DFT results

Compound & Case & Theory & Minimum B–W separation [Å] & Bader charge on the boron solute [e] & Increase in normal expansion over the pure, solute-free grain boundary [Å] \\
\hline
bcc W Σ17(530)/[001] symmetric tilt GB with B solute atoms & interstitial occupancy, solute areal density of 1.14×10¹⁴ cm⁻² & r2SCAN & 2.23 & -1.13 & 0.03 \\